Computed values

BEEF-vdW on rev-vdW-DF2 geometries predicts that an ordered monolayer of the thiol C12H26S (R-SH → RS* + H*, R = dodecyl, H* on a surface anion) on bare (110) surface of RuO2 (grafting density 5.1 molecules/nm², 2 per simulation cell) (remark: this kind of calculation missed its lab check; r2SCAN+rVV10's magnetism here may be an artefact; such changes were mostly too negative; a packing that reacted further is lower, so the layer may not last; without spin, though the layer may be magnetic) has a work function shift relative to the uncoated surface of -2.07 eV.
binary-encounter-Bethe (BEB) theory on G0W0 levels//ωB97X-D3(BJ) predicts that gaseous MgCl(OMe) (name: chloro(methoxo)magnesium) (remark: not checked against measurements) has a total ionisation cross section σ_ion for 12 eV electrons of 0.407 Å², a total ionisation cross section σ_ion for 15 eV electrons of 1.84 Å², a total ionisation cross section σ_ion for 20 eV electrons of 4.50 Å², a total ionisation cross section σ_ion for 30 eV electrons of 7.96 Å², a total ionisation cross section σ_ion for 50 eV electrons of 10.6 Å² and a total ionisation cross section σ_ion for 70 eV electrons of 11.1 Å².
RPBE gives Hf grain-boundary diffusion in fcc Ir along the Σ5 (210)[001] symmetric tilt boundary (remark: the same calculation in r2SCAN missed its lab check) an activation enthalpy of diffusion in the [001] direction, including any defect formation enthalpy of 2.81 eV and an activation enthalpy of diffusion in the [1-20] direction, including any defect formation enthalpy of 3.40 eV.
rev-vdW-DF2//r²SCAN+rVV10 predicts that the etch step (*Ge)2(*GeH)Ge(SH) + HCl(g) → (*Ge)(*GeH)GeCl(SH) + *GeH (HCl breaking the Ge-Ge back bond) on germanium (100)-(2×1) whose dimers each hold one SH and one hydrogen, with all SH on the same side of the row (site Ge, bonds at the start: S 2.26 Å, Ge 2.45 Å, Ge 2.46 Å, Ge 2.50 Å, 1.28 nm² cell) (remark: not checked against measurements) has an adsorption energy before reaction (negative if bound) of -0.28 eV, a reaction energy from the separated reactants to the product of 0.38 eV and an energy of reaction at the most stable site found, referenced to the separated reactants of 0.30 eV.
r²SCAN+rVV10 gives Ru interstitial inside the layer of free-standing monolayer 2H-WSe2 a most stable charge state for EF at midgap of 0.00 e.
rev-vdW-DF2 gives *Mo(NH2)(PF3)4 → *Mo(PF3)4 + *NH2 on β-Mo2N(001) (Mo/N-terminated) (remark: this method puts whole depositions too far uphill) a reaction energy with each species adsorbed separately of -0.11 eV.
RPBE//rev-vdW-DF2 predicts that the CH3CHCH2* → CH2CHCH2* + H* elementary reaction on Si-terminated IrSi ((011) facet, axes b < a < c) with an Si precoverage of 15.3 per nm² (1.57 nm² surface supercell) (remark: the barrier may be too high, as the path starts above the reactants' lowest state; the layer is metastable) has an ETS − E(gas-phase reactant) of 0.48 eV and a change in transition-state energy from the clean surface, with both energies relative to the gas of 0.16 eV.
r²SCAN gives N on O's site next to Sr on Hf's site in HfZrO4 in Pc (polar orthorhombic phase, Hf and Zr in alternate (001) planes, charge +1, at a 3-fold site of O, C1 symmetry, local vibrational mode: the only one) a fraction of the mode's kinetic energy localized on the defect's N atom of 0.57, a kinetic energy distribution (KED) fraction for the more strongly contributing of 2 O atoms located 1.47 Å from the defect N of 0.29 and a fraction of the mode's kinetic energy on an O atom 1.47 Å from the defect's N (smaller fraction of 2 such atoms) of 0.13.
HSE06 on r²SCAN geometries gives an In atom (bonded to 6 O; 3.49 Å from the defect) at interstitial H (charge -1; as H on metal; nearest metals Zn at 1.6 Å, Zn at 1.7 Å, Zn at 2.8 Å, Zn at 2.8 Å and Ga at 3.0 Å) in amorphous 2:1:3 indium-gallium-zinc oxide (remark: such values missed their lab check, which had only other elements; a learned potential made the glass; usually not the lowest form at this charge; the sign means little, as η is near 1) a ¹¹⁵In C_Q of -225 MHz.
PW6B95-D3(BJ)//ωB97X-D3(BJ) predicts that the gas-phase ligand exchange WH2Cp2 + SiH3N(CH3)2 → WH(N(CH3)2)Cp2 + SiH4 (remark: not checked against measurements) has a ΔH_rxn at 298 K of 69.8 kJ/mol.
RPBE gives a Ga DB backed by three N atoms near the interface of SiO2 with the polar faces of GaN (0.7 Å into the GaN from interface 1, the Ga face, (0001), of GaN against SiO2, total charge 0, reaction: Ga-H → bare Ga + H on a nearby anion) (remark: one path at one site in one model; not checked against measurements) an energy of reaction (final minus initial state) of 1.75 eV.
HSE06 on r²SCAN+rVV10 geometries predicts that the antipolar Pbca phase of Hf0.5Zr0.5O2 with Be substituted on 3.12% of the cation sites and 1.56% of the O sites vacant for charge compensation (in-plane cell vectors of the polar phase's (111) plane scaled by 0% biaxial strain, own orientation of lowest energy, one special quasi-random Zr16Hf15BeO63 cell) (remark: not checked against measurements) has an energy referenced to the polar Pca21 film of 1.2 meV per formula unit.